At the rev-vdW-DF2 level, NbGe₂Sb [P3m1] (lattice parameters set to VGe₂Sb values) shows a density of states N(E) averaged over approximately E_F ± 0.4 eV of 0.589 states/eV per atom.